am-Al$_{2}$O$_{3}$ with a surface OH concentration of 7.2 per nm², Si atom (bonded to 3 Cl and Si, and to O of the surface) of intact adsorbed Si2Cl6, θ = 0.90 nm⁻² by PBEsol ΔSCF on r²SCAN+rVV10 geometries (remark: not checked against measurements; one small patch, and a learned potential made the glass; the surface is metastable, as it has a lower form; a bond of the surface opens) => ΔBE(Si 2p3/2) vs. Si bonded to 3 Cl and Si in Si$_{2}$Cl$_{6}$(g) -1.36 eV
methylated amorphous SiO$_{2}$ as a model for SiOCH, with 2.8 Si–CH$_{3}$ nm⁻² and 1.4 OH nm⁻², MoOCl4 adsorbed, surface cell area 1.45 nm² by r²SCAN+rVV10 (remark: one patch of a glass that a learned potential made; the slab may have a lower form) => μ$_{cell}$(after adsorption) − μ$_{cell}$(before adsorption), positive for the positive end outward -0.39 e Å, ZPVE contribution to the adsorption energy 0.03 eV, entropy change upon adsorption within the harmonic approximation, T = 250 °C, p = 1 bar -182 J/(mol K)
exchange reaction WCl$_{5}$(g) + Si$_{2}$H$_{6}$(g) → WHCl$_{4}$(g) + SiH$_{3}$SiH$_{2}$Cl(g) by transition-state theory with Eckart tunneling on ωB97M-V//ωB97X-D3(BJ) (remark: not checked against measurements; strong spin-orbit coupling is left out) => log10 of the reaction efficiency k/k$_{coll}$ at 100 °C in the high-pressure limit -12.5, log10 of the reaction efficiency k/k$_{coll}$ at 200 °C in the high-pressure limit -10.9, log10 of the reaction efficiency k/k$_{coll}$ at 300 °C in the high-pressure limit -9.9, log10 of the reaction efficiency k/k$_{coll}$ at 400 °C in the high-pressure limit -9.2
bare (110) face of tungsten, reaction HfCp(NMe2)3 → Hf(C5H5)(NMe2)2* + NMe2* (HfCp(NMe2)3 = (cyclopentadienyl)tris(dimethylamido)hafnium) at a full inhibitor layer of bis(dimethylamino)dimethylsilane (bound by SiMe2(NMe2)2 → SiC4H12N* + C2H6N*; 1.3 per nm²), in-plane cell area 1.48 nm², pressure of the gas 10 Pa by transition-state theory on r²SCAN+rVV10 (remark: not checked against measurements; an unconfirmed saddle; the inhibitors move aside, over an unknown barrier; with estimated vibrations) => log₁₀ of the Arrhenius prefactor for the surface reaction starting from the adsorbed state, in s⁻¹, at 250 °C 8.2, log10 of the rate constant from the adsorbed state in s⁻¹ at 250 °C -18.3
isolated neutral Sb–Tl diatomic system, lowest-energy electronic solution found, vs. two non-interacting atoms by scalar-relativistic Hartree-Fock (remark: not checked against measurements; lacks spin-orbit coupling, which matters here) => pair potential V(r) at r = 1.2 Å 150.4 eV, pair potential V(r) at r = 1.3 Å 97.85 eV, pair potential V(r) at r = 1.4 Å 64.38 eV, pair potential V(r) at r = 1.5 Å 42.79 eV, pair potential V(r) at r = 1.6 Å 28.69 eV, pair potential V(r) at r = 1.8 Å 13.18 eV
an extra Cu atom in fluorosilicate glass (SiOF) with 7% F, charge +1, mean over cells by DFT (r2SCAN) (remark: the glass is a bond-switching model) => Bader charge of Cu at the start of migration 0.73 e, total spin moment at the initial state (IS) of the hop 0 Bohr magnetons, Cu nearest-neighbor distance before migration 1.89 angstrom, strain energy of the amorphous host at the initial state of the hop 0.57 eV
Si, complex formed by a Ga substitutional and a C interstitial, net magnetization 0 μB (q = +1), 1 μB (q = 0), metastable geometry for q = 0 by HSE06 + one-dimensional multiphonon theory (remark: it has rearranged away from the named sites; one vibration describes it poorly; from an extrapolated curve; near or past the s-wave limit, so it only shows fast capture; such values missed their lab check badly, and real capture can be far faster) => electron capture cross section by direct multiphonon emission at room temperature for the defect in charge state +1 2.6e-13 cm², electron capture cross section by direct multiphonon emission at 150 K for the defect in charge state +1 3.2e-13 cm², electron capture cross section by direct multiphonon emission at 450 K for the defect in charge state +1 1.8e-13 cm², direct multiphonon electron capture coefficient at room temperature for the defect in charge state +1 5.3e-06 cm³/s, E$_{a}$ of the electron capture cross section around 300 K, defect initially in charge state +1 -0.02 eV
amorphous In$_{2}$O$_{3}$ (a-In$_{2}$O$_{3}$), H atom (of a hydroxyl; nearest O at 0.971 and 2.28 Å; its O has In at 2.17 Å (which has 5 O), In at 2.19 Å (5 O), In at 2.61 Å (6 O)) at an O vacancy holding two H (charge +2; as one H on metal and a hydroxyl; the missing O was bonded to 4 In; nearest metals In at 1.9 Å, In at 2.2 Å, In at 2.3 Å, In at 2.5 Å and In at 3.7 Å) by DFT (r2SCAN) (remark: such values missed their lab check, which had only other elements; a learned potential made the glass) => ²H C_Q 0.288 MHz, asymmetry parameter of the nuclear quadrupole interaction 0.06
(benzene)(1,3-cyclohexadiene)ruthenium adsorbed on Mo(110), with half a layer of O in threefold hollows (2×1), non-dissociative adsorption, θ = 0.89 nm⁻² by r²SCAN+rVV10 (remark: not checked against measurements; partly dissociated, with a bond stretched by over 18%; at best metastable, as a reacted form is lower in r2SCAN+rVV10) => energy of adsorption, negative when adsorption is favorable -1.11 eV
Al$_{3}$Ti(110)-Al surface carrying an atomic Cl adlayer, supercell area of 1.4 nm² by RPBE//rev-vdW-DF2 (remark: not checked against measurements; lies above a mixture of thinner and denser layers in rev-vdW-DF2) => mean formation energy per adsorbate at 5.7 per nm², against Cl$_{2}$(g) -1.92 eV
4H-SiC, complex formed by a C vacancy and a H interstitial, 4H polytype, charge -1, on the C site with 4 Si at 1.89 Å, atom: Si with 1 H at 1.64 Å and 3 C at 1.90 to 1.92 Å, 1.6 Å from the defect by PBEsol ΔSCF on r²SCAN geometries (remark: such values missed their lab check; the frozen core may make Si's shifts 10 to 20% too large) => Si 2p binding energy shift with respect to the corresponding site in the pristine bulk -1.33 eV, Si 2p core-level binding energy shift relative to the average over Si sites in the perfect crystal -1.31 eV
Si3N4 on the polar faces of Al0.25Ga0.75N, N vacancy (charge -1; 2.3 Å into the amorphous Si3N4 from the interface at the N face (000-1) of Al0.25Ga0.75N; nearest its centre are H at 1.2 Å, N at 1.8 Å and Si at 2.0 Å) in a stack by PBEsol on HSE06 geometries (remark: atoms' shifts narrowly missed their lab check; one small model of the interface; includes a wider rearrangement of the stack; a bond of the stack has broken) => initial-state N 1s BE shift due to the defect for the atom with the higher of 2 distinct values 2.6 Å from its center 0.01 eV, initial-state N 1s BE shift due to the defect for the atom with the lower of 2 distinct values 2.7 Å from its center -1.00 eV, initial-state N 1s BE shift due to the defect for the atom with the higher of 2 distinct values 2.7 Å from its center 0.24 eV, N 1s ΔBE due to the defect (initial state, single atom, r = 2.9 Å from the defect centre) -1.73 eV, Si 2p ΔBE due to the defect (initial state, single atom, r = 3.6 Å from the defect centre) -0.70 eV, initial-state N 1s BE shift due to the defect for the atom with the lower of 2 distinct values 3.6 Å from its center -0.59 eV
amorphous HfO$_{2}$ film surface with an areal OH density of 6.7/nm², reaction Hf(NEtMe)4 → HfC12H32N4(H)* (in which the surface's O-H bond parts, with what it took from the surface in brackets; Hf(NEtMe)4 = tetrakis(ethylmethylamido)hafnium) at a full inhibitor layer of bis(dimethylamino)dimethylsilane (bound by SiMe2(NMe2)2 + H* → SiC4H12N* + C2H7N; 1.7 per nm²), less one molecule per cell,, in-plane cell area 1.19 nm², pressure of the gas 10 Pa by transition-state theory on HSE06-D3(BJ)//r²SCAN+rVV10 (remark: not checked against measurements; a product has no bond to the surface, and might desorb; crowded by its periodic images; one patch of a glass that a learned potential made; the product can fall back, so it assumes a further step that takes 1 s; with estimated vibrations) => log10 of the net turnover frequency in s⁻¹ at 150 °C, neglecting competing reactions -3.3, log10 of the net turnover frequency in s⁻¹ at 250 °C, neglecting competing reactions -4.1, log10 of the net turnover frequency in s⁻¹ at 350 °C, neglecting competing reactions -6.6
In-Ga-O in the amorphous phase (In:Ga at. ratio 3:1), O atom (bonded to 4 In; to 3 In without the defect; 3.73 Å from the defect) at an O vacancy holding one H (charge -1; as H on metal; the missing O was bonded to 2 In and 1 Ga; nearest metals In at 2.0 Å, In at 2.0 Å, In at 3.4 Å, In at 3.4 Å and In at 3.5 Å) by LAK on r²SCAN geometries (remark: such values missed their lab check; a learned potential made the glass; metals trap two of the electrons, and in HSE06 such forms are almost never as stable as charge +1) => electric quadrupole coupling constant C_Q of the O-17 nucleus -1.24 MHz
6-atom Al cluster on a free-standing MoS$_{2}$ monolayer with 1/16 of the top-layer S atoms removed, unreacted with the surface by r²SCAN+rVV10 (remark: this method missed its lab check; the flat form isn't level) => energy of the heaped or upright form less the flat-lying form -0.34 eV
isolated neutral Zn–Hg diatomic system, lowest state found, positive when the dipole vector (− to +) points toward Hg by scalar-relativistic r²SCAN => electric dipole moment at an internuclear distance of 0.8 Å -0.94 D, electric dipole moment at an internuclear distance of 0.9 Å -0.11 D, electric dipole moment at an internuclear distance of 1 Å 0.32 D, electric dipole moment at an internuclear distance of 1.1 Å -0.12 D, electric dipole moment at an internuclear distance of 1.2 Å -0.22 D, electric dipole moment at an internuclear distance of 1.3 Å -0.14 D
free-standing 2H-WS$_{2}$ monolayer with an S interstitial inside the layer by rev-vdW-DF2 (remark: the same atoms are lower as another defect; not checked against measurements) => binding energy of the free neutral atom to the sheet (positive if bound) -3.33 eV
GaSb, Si-for-Ga substitution, net charge +1 per defect, number density 1 x 10^20/cm^3, scattering by free charge carriers excluded by PBEsol (partly with r²SCAN force constants) + T-matrix and Boltzmann transport (remark: the same calculation in r2SCAN missed its lab check on dopants that give free carriers; the defect's scattering is probably a little low; the host's gap nearly or wholly closes in this functional) => lattice contribution to thermal conductivity at room temperature including boundary scattering with L$_{b}$ = 20 nm 3.71 W/(m·K), lattice contribution to thermal conductivity at room temperature including boundary scattering with L$_{b}$ = 100 nm 7.96 W/(m·K), lattice contribution to thermal conductivity at room temperature including boundary scattering with L$_{b}$ = 1000 nm 16.2 W/(m·K)
the Σ99 (557)[1-10] symmetric tilt grain boundary in fcc Cu by r²SCAN + Landauer transport (remark: this method missed its lab check; a lower structure may exist; may depend on the cell's size) => resistance–area product (RA) 0.116 fΩ m², mean electron reflection probability 11.4 %, Landauer–Büttiker conductance per unit area 0.9879 ×10¹⁵ S/m²
hydrogenated amorphous carbon (a-C:H) with 36% H (modelled as C96H54), one He atom, at one cell's lowest site, centred 2.65 Å from the nearest atom of the undisturbed glass, closest contact He to H 2.65 Å, at rest by r²SCAN+rVV10 (remark: the glass is a bond-switching model) => Bader charge on He -0.01 e, maximum host-atom displacement 0.00 angstrom, glass deformation energy E$_{def}$ 0.00 eV
TiO$_{2}$:Zr (rutile, 1 Zr_Ti in 8 f.u.), (101) layer lattice-matched to RuO$_{2}$ by in-plane strain, P1 symmetry, axes labeled as in ideal rutile by DFT (LDA) (remark: not checked against measurements; functionals disagree on whether it's polar; for one orientation of the dopants; the cell is polar, so this may be a frozen ferroelectric's response; undoped rutile TiO2 comes out much too soft; includes local shifts around the defects) => P$_{ion}$ (formal charges) 2.7 μC cm⁻²
gas-phase silylation reaction Nb(N(CH$_{3}$)$_{2}$)5 + SiH$_{4}$ → Nb(N(CH$_{3}$)$_{2}$)4(SiH$_{3}$) + HN(CH$_{3}$)$_{2}$ by PBE0-D3(BJ)//ωB97X-D3(BJ) (remark: not checked against measurements) => 298 K activation enthalpy for the singlet channel measured from the separated-reactant asymptote 108.4 kJ mol⁻¹
gas-phase EI fragmentation IrCl(OH) + e⁻ → [Ir(OH)]⁺ + Cl + 2e⁻ by CCSD(T)//ωB97X-D3(BJ) (remark: not checked against measurements) => reaction threshold energy from thermochemistry at 0 K 12.73 eV
surface reaction CH$_{3}$C(C)O(ads) + O(ads) → CH$_{2}$C(C)O(ads) + OH(ads) on Ru(10-15) by r²SCAN+rVV10//rev-vdW-DF2 (remark: not checked against measurements) => energy of reaction with all species adsorbed separately 0.03 eV
the reaction SiClCH3* → SiCH3* + Cl* on Ir(111) by harmonic transition-state theory on RPBE//rev-vdW-DF2 => log10 of the forward rate constant in s⁻¹ at 200 °C 11.1, log10 of the forward rate constant in s⁻¹ at 300 °C 11.4, log10 of the forward rate constant in s⁻¹ at 400 °C 11.7, lg(k$_{rev}$/s⁻¹) at 300 °C, site-normalised, unit coverages 10.3
low-density a-InGaZnO$_{4}$ model with ρ = 4.75 g·cm⁻³, O atom (bonded to 2 Ga and 1 Zn; 3.35 Å from the defect) at an O vacancy (charge +2; the missing O was bonded to 2 In and 2 Zn; nearest metals Zn at 1.9 Å, Zn at 2.3 Å, In at 2.3 Å, In at 3.0 Å and Zn at 3.3 Å) by LAK on r²SCAN geometries (remark: such values missed their lab check; a learned potential made the glass; the structure isn't a minimum in HSE06; includes a lasting rearrangement of the glass) => electric quadrupole coupling constant C_Q of the O-17 nucleus 3.65 MHz
oxygen vacancy (V_O) in amorphous indium gallium zinc oxide with In:Ga:Zn = 3:2:1 by HISS (remark: a learned potential made the glass; not checked against measurements) => σ$_{Em}$,LR over samples, from the deepest site, q = +2 0.20 eV
interstitial H at the metastable form of the coincidence interface of Al3Sc(111) with N-terminated wurtzite AlN(000-1), preferred interstitial site, one solute in every 1.16 nm², 4:13 surface cells coincident, 13.9° twist, AlN lattice strained by 3.2% and 3.2% by DFT (r2SCAN) (remark: not checked against measurements; an idealized interface, with no sites tried inside the AlN; the clean interface may be only metastable) => segregation energy referenced to an interstitial site in bulk Al$_{3}$Sc (negative values favor segregation) -1.23 eV
tetragonal ZrCuGeAs (P4/nmm), cell and coordinates from the r²SCAN meta-GGA by LAK => a-axis ρ₀λ figure of merit in the constant-mean-free-path approximation 29.2 ×10⁻¹⁶ Ω m², ρλ along the c axis at constant λ 83.3 ×10⁻¹⁶ Ω m², ρλ (constant λ, from direction-averaged σ) 37.3 ×10⁻¹⁶ Ω m²
excess Li atom in non-crystalline TiO$_{2}$, net charge +1, Fermi energy at midgap, cell average over ground-state sites by DD-PBE0 on r²SCAN geometries (remark: not checked against measurements; a learned potential made the glass) => solution energy (atomic Li reference) -5.27 eV
LaF3(0001), reaction La(C2H5)2* + F* + Zn(C2H5)2(g) → La(C2H5)3* + ZnF(C2H5)(g) at a top La atom (originally bonded to 9 F), 1.33 nm² cell by r²SCAN+rVV10 (remark: not checked against measurements; a state may be metastable) => ΔE$_{uptake}$ of the ligand 3.16 eV
unpassivated clean InP(110) surface, reaction Mg(C5H5)2(g) → MgC5H5* + C5H5* (dissociative adsorption; MgC5H5 goes to the P atom and C5H5 to the In atom) at two bonded surface atoms (bare In and bare P), 1.47 nm² supercell by HSE06-D3(BJ)//r²SCAN+rVV10 (remark: not checked against measurements) => E$_{ads}$ of the unreacted molecule (negative = bound) -1.47 eV, energy change on going from the separated reactants to the product -1.14 eV